First-principles data

compound & space group & system & method & remark & result \\
\hline
gas-phase reaction Ru(chd)(CO)2 + cyclo[NHSiH2NHSiH2] → RuH(cyclo[NSiH2NHSiH2])(chd)(CO)2 & - & second reactant: a molecular model of a silazane ring of two Si; surface modeled: silicon nitride; chd: 1,3-cyclohexadiene & transition-state theory with Eckart tunneling on PW6B95-D3(BJ)//ωB97X-D3(BJ) & not checked against measurements; the pair has a much lower bound form, so the molecule may stay on the site instead; a structure keeps a stray imaginary mode & log10 of the rate constant in cm³ molecule⁻¹ s⁻¹ (100 °C, high-pressure limit) -25.9; log10 of the rate constant in cm³ molecule⁻¹ s⁻¹ (200 °C, high-pressure limit) -23.7; log10 of the rate constant in cm³ molecule⁻¹ s⁻¹ (300 °C, high-pressure limit) -22.3; log10 of the rate constant in cm³ molecule⁻¹ s⁻¹ (400 °C, high-pressure limit) -21.2 \\
elementary step *MoCl4 + *BH2 → *MoCl3 + *BH2Cl on the Mo(110) surface & - & - & RPBE//rev-vdW-DF2 & only an estimate, as no saddle converged & activation barrier from the separately adsorbed reactants 1.15 eV \\
surface reaction C2H6_ads → C2H5_ads + H_ads on single-crystal Rh(211) & - & - & r²SCAN+rVV10//rev-vdW-DF2 & the same calculation in rev-vdW-DF2 missed its lab check; the slab's lower magnetic state isn't used & activation barrier from the adsorbed reactant 0.46 eV; energy of the transition state relative to the gas-phase reactant -0.09 eV \\
bare W(110) & - & full inhibitor layer of phenylphosphonic acid (bound by PhPO3H2 → PC6H6O3* + ½ H2), 1.48 nm² cell, 2.0 molecules per nm² & r²SCAN+rVV10 & this method missed its lab check on layers' densities and losses & mean reaction energy per molecule -5.26 eV; reaction energy of putting back the most weakly held molecule -4.97 eV \\
GaP & F-43m & γ-line for a rigid shift of 1/2[1-10] on the (111) plane, on the shuffle plane, electron density n_e = 2×10²⁰ /cm³ (free carriers) & PBEsol on r²SCAN geometries & not checked against measurements & unstable stacking fault energy (also relaxed sideways) 1192 mJ/m² \\
gaseous GeO(OH)⁻ & - & singlet, anion of: hydroxooxogermanium & ωB97X-D3(BJ) & - & zero-point energy 0.427 eV \\
a-HfO2 with an OH site density of 6.7 sites/nm² & - & full inhibitor layer of chlorotrimethylsilane (bound by SiMe3Cl + H* → SiC3H9* + HCl), 2.5 molecules per nm² in a 1.19 nm² surface cell & HSE06-D3(BJ)//r²SCAN+rVV10 & r2SCAN+rVV10 missed its lab check on layers' densities and losses; one patch of a glass that a learned potential made & mean reaction energy per molecule -0.34 eV; reaction energy of putting back the most weakly held molecule -0.20 eV \\
α-cristobalite SiO2(101) with 4.9 single silanols per nm² & - & C atom (in C7H9Ru; bonded to 3 H and C) of the adsorbed product of the step O-H* + Ru(EtCp)(dmpd) → O-Ru(EtCp)* + Hdmpd (dmpd = 2,4-dimethylpentadienyl), coverage 0.61 per nm² & r²SCAN on r²SCAN+rVV10 geometries & the product may have lower forms & Bader charge of C (ground state) 0.00 e; Bader charge of C (with the core hole, counting its charge) -1.11 e; adsorbate's gain of Bader electrons with the core hole (which overstates the charge transfer) 0.06 \\
Pca2₁ Hf0.5Zr0.5O2 with Gd on 3.12% and Ta on 3.12% of the cation sites & - & σ = 0, single SQS configuration, Hf15Zr15GdTaO64 & r²SCAN+rVV10 & - & mean Born effective charge of Gd 4.06 e; mean Born effective charge of Hf 5.26 e; mean Born effective charge of Zr 5.33 e; mean Born effective charge of Ta 6.24 e; mean Born effective charge of O -2.64 e \\
Os2BaP2 & I4/mmm & structure optimized with r2SCAN & r²SCAN + SOC & - & mean Fermi velocity 5.00 ×10⁵ m/s \\
the aqueous cleavage of the Si-N bond of Si(NH2)3-NHSiH3 (a cluster model of silicon nitride) by F⁻ & - & 3 further explicit waters, etchant at 1 mol/L, associative path & LC-ωPBE-D3(BJ)/SMD//B3LYP-D4 & this method missed its lab check & Gibbs energy of the reactant complex relative to the separated reactants (25 °C) 27.4 kJ/mol; Gibbs energy of the first transition state relative to the separated reactants (Si-F forms, 25 °C) 72.5 kJ/mol; Gibbs energy of the first intermediate relative to the separated reactants (adduct, 25 °C) 56.8 kJ/mol; Gibbs energy of the second transition state relative to the separated reactants (H transfer, 25 °C) 79.3 kJ/mol; Gibbs energy of the second intermediate relative to the separated reactants (adduct, 25 °C) 76.3 kJ/mol; Gibbs energy of the third transition state relative to the separated reactants (Si-N breaks, 25 °C) 93.7 kJ/mol \\
reaction Ru(chd)(CO)3* + O* → Ru(cyclo[CH2CHCHCHCHCH])(CO)3* + OH* on Ru(10-11) & - & chd: 1,3-cyclohexadiene & harmonic transition-state theory on rev-vdW-DF2 & this method missed its lab check on barriers; a lower path, on which other bonds change too, may exist & log10 of the forward rate constant in s⁻¹ (200 °C, per site at unit coverages) -2.4; log10 of the forward rate constant in s⁻¹ (300 °C, per site at unit coverages) 0.3; log10 of the forward rate constant in s⁻¹ (400 °C, per site at unit coverages) 2.1; log10 of the backward rate constant in s⁻¹ (300 °C, per site at unit coverages) 0.7 \\
InGaZnO4 (amorphous) & - & O atom (bonded to 1 In, 1 Ga and 1 Zn; 2.59 Å from the defect) at an O vacancy (charge +2; the missing O was bonded to 1 Ga and 2 Zn; nearest metals Zn at 1.9 Å, Ga at 2.1 Å, Zn at 2.6 Å, Zn at 2.8 Å and Zn at 3.3 Å) & DFT-r2SCAN & not checked against measurements; a learned potential made the glass; without the cell's charged background, about 0.2 eV higher per unit of positive charge; with the core hole its sign may differ & initial-state O 1s binding-energy shift (relative to its element's mean in the defect-free film) -0.15 eV; initial-state O 1s binding-energy shift (relative to the same atom without the defect) 0.13 eV \\
(Be, F) co-doped anatase TiO2 (1 Be_Ti + 2 F_O in 16 f.u.) & - & most stable arrangement identified, P1 cell fully relaxed at 0 GPa & r²SCAN+rVV10 & not checked against measurements & mean bond length of Be 1.569 Å; effective coordination number of Be 3; mean bond length of Ti 1.941 Å; effective coordination number of Ti 5.9 \\
NbSi2(10-12) surface & P6422 & outer planes as cut: NbSi/Nb/NbSi/Si at depths of 0.0/0.5/0.9/1.3 Å & optB88-vdW//rev-vdW-DF2 & not checked against measurements & surface energy (at mid-range chemical potentials) 2.72 J/m2 \\
Cu(110) under 1.5% of biaxial tension & - & - & r²SCAN+rVV10 & - & work function 4.48 eV \\
hexagonal La2O3 & P-3m1 & vacancy–vacancy complex (V_O–V_O), charge +1, spin 1/2, on the O site with 6 La at a mean 2.73 Å and the O site with 4 La at a mean 2.39 Å, about Cs symmetry, nucleus: O with 6 La at 2.59 to 2.82 Å, 2.59 Å from the atom with the most spin & r²SCAN on HSE06 geometries & - & quadrupole coupling eQVzz/h of ¹⁷O 0.49 MHz; net spin on the atom (in its Voronoi cell) 0.007 electrons \\
amorphous Ga-Zn oxide (Ga:Zn = 2:1) & - & Ga atom (neighbours O at 1.83, 1.91, 1.92, 1.99 and 2.16 Å; nearest metal Ga at 2.84 Å; 4.91 Å from the defect) at an O vacancy (charge +1; the missing O was bonded to 2 Ga and 1 Zn; nearest metals Ga at 1.4 Å, Ga at 1.8 Å, Zn at 2.6 Å, Ga at 3.5 Å and Zn at 3.6 Å) & DFT-r2SCAN & a learned potential made the glass; this form is never the stable one in HSE06 & net s spin on the atom (in its PAW sphere) 0.001 electrons; net p spin on the atom (in its PAW sphere) 0.001 electrons; net d spin on the atom (in its PAW sphere) 0.001 electrons \\
the gas-phase dissociative ionization e⁻ + InMe(O2CH) → In(O2CH)⁺ + CH3 + 2 e⁻ & - & - & ωB97M-V//ωB97X-D3(BJ) & not checked against measurements & thermochemical threshold energy at 0 K 9.84 eV \\
the aqueous oxidation of the Ge-Ge bond of Ge(GeH3)2(OH)-GeH3 (a cluster model of germanium) by H2O2 & - & 3 further explicit waters, etchant at 1 mol/L, one-step oxidation & ωB97M-V/SMD//B3LYP-D4 & this method missed its lab check & Gibbs energy of the reactant complex relative to the separated reactants (25 °C) 22.5 kJ/mol; Gibbs energy of the product complex relative to the separated reactants (25 °C) -350.3 kJ/mol \\
c-Si & - & Ar diffusing interstitially, path: the lowest for long-range travel, charge 0 & DFT-PBEsol & a rival form or path lies close; the same calculation in r2SCAN missed its lab check & migration volume (positive if pressure raises the barrier) -0.6 Å³; slope of the migration barrier with tensile biaxial strain in the (001) plane 4 meV/%; slope of the migration barrier with tensile strain under uniaxial stress along [110] (minimum over orientations) -71 meV/%; slope of the migration barrier with tensile strain under uniaxial stress along [110] (maximum over orientations) 75 meV/% \\
gas-phase reaction CoCp(C2H4)2 → CoCp(C2H4) + C2H4 & - & - & a collision-limit estimate on r²SCAN-D4//PBE0-D3(BJ) & not checked against measurements & log10 of an upper bound on the high-pressure rate constant in s⁻¹ (200 °C) 7.6; log10 of an upper bound on the high-pressure rate constant in s⁻¹ (300 °C) 9.6; log10 of an upper bound on the high-pressure rate constant in s⁻¹ (400 °C) 11.0 \\
amorphous In-Zn oxide (In:Zn = 1:1) & - & In atom (bonded to 6 O; to 5 O without the defect; 3.35 Å from the defect) at an O vacancy (charge +2; the missing O was bonded to 4 In; nearest metals In at 2.3 Å, In at 2.3 Å, In at 2.3 Å, In at 2.5 Å and In at 3.3 Å) & LAK on r²SCAN geometries & such values missed their lab check, which had only other elements; a learned potential made the glass; the structure isn't a minimum in HSE06; includes a lasting rearrangement of the glass & quadrupole coupling C_Q of ¹¹⁵In 234 MHz \\
surface reaction CH3N(C)CH2_ads → CH3NC_ads + CH2_ads at the Al/Co-terminated (110) surface of CoAl & - & - & optB88-vdW//rev-vdW-DF2 & not checked against measurements & reaction energy (each species adsorbed separately) -0.22 eV \\
a-InGaZnO (In:Ga:Zn = 4:1:1) & - & O atom (bonded to 2 In and 2 Zn; 2.97 Å from the defect) at an O vacancy holding one H (charge +1; as H on metal; the missing O was bonded to 3 In and 1 Zn; nearest metals In at 2.0 Å, In at 2.2 Å, Zn at 2.3 Å, In at 2.4 Å and Zn at 3.2 Å) & DFT-r2SCAN & such values missed their lab check; a learned potential made the glass & quadrupole coupling C_Q of ¹⁷O 1.94 MHz; field-gradient asymmetry η 0.84 \\
amorphous ternary oxide containing indium and zinc in a mole ratio of 1 to 3 & - & O atom (bonded to 1 In and 3 Zn; to 4 Zn without the defect; 3.71 Å from the defect) at an O vacancy holding one H (charge -1; as H on metal; the missing O was bonded to 1 In and 3 Zn; nearest metals Zn at 1.5 Å, Zn at 1.8 Å, In at 2.0 Å, Zn at 2.5 Å and Zn at 3.1 Å) & LAK on r²SCAN geometries & such values missed their lab check; a learned potential made the glass; it may ionize in a larger cell; metals trap two of the electrons, and in HSE06 such forms are almost never as stable as charge +1 & quadrupole coupling C_Q of ¹⁷O 3.22 MHz \\
one Ca atom on free-standing monolayer 1H-MoS2 with one S vacancy in the upper face & - & - & rev-vdW-DF2 on r²SCAN+rVV10 geometries & the same calculation in r2SCAN+rVV10 missed its lab check & binding energy (at its deepest site, against the free atom, positive if bound) 3.60 eV; energy relative to an adatom on the pristine sheet (at its deepest site) -2.25 eV \\
PtSi & Pnma & free-standing 1.12 nm thick (100) film, 16 atomic layers, both faces Si-terminated and cut 0.96 Å above the next Pt layer & DFT-r2SCAN & this method missed its lab check on elements' work functions & work function 5.01 eV \\
H2* on ScSi(010) (Sc/Si termination, cell with c < a < b) & - & - & RPBE//rev-vdW-DF2 & the same calculation in rev-vdW-DF2 missed its lab check & adsorption energy (negative if bound) -0.05 eV \\
otherwise H-saturated Si(001)(2×1) & - & reaction SiHCl3(g) → SiHCl2* + Cl* (dissociative adsorption) at the two atoms of one dimer (bare Ge and bare Ge), slab model with a 2.36 nm² lateral cell & r²SCAN+rVV10 & - & length of the new Si-Ge bond in the product 2.37 Å; length of the new Cl-Ge bond in the product 2.19 Å \\
amorphous ternary oxide containing indium and gallium in a mole ratio of 3 to 1 & - & O atom (bonded to 4 In; to 3 In without the defect; 3.94 Å from the defect) at an O vacancy holding one H (charge +1; as H on metal; the missing O was bonded to 4 In; nearest metals In at 2.1 Å, In at 2.2 Å, In at 2.3 Å, In at 3.0 Å and Ga at 3.3 Å) & DFT-r2SCAN & not checked against measurements; a learned potential made the glass; without the cell's charged background, about 0.2 eV higher per unit of positive charge; with the core hole its sign may differ & initial-state O 1s binding-energy shift (relative to its element's mean in the defect-free film) -0.16 eV; initial-state O 1s binding-energy shift (relative to the same atom without the defect) 0.20 eV \\
TaC(001)/m-HfO2(001)/TaC(001) stack & - & Hf atom (bonded to 4 O at 1.93 to 2.28 Å and 1 C at 2.38 Å; 2.5 Å into the monoclinic HfO2(001) from the electrode's outer plane) in a stack & PBEsol ΔSCF on r²SCAN geometries & atoms' shifts narrowly missed their lab check; one small model of the interface; a final state screened by an electron from the metal, up to 1 eV under the poorly screened one; the oxide's binding energies are probably too high & difference of the Hf 4f binding energy from that of gaseous HfF4 (the solid's counted from the Fermi level, and the gas's from the vacuum level) -8.70 eV \\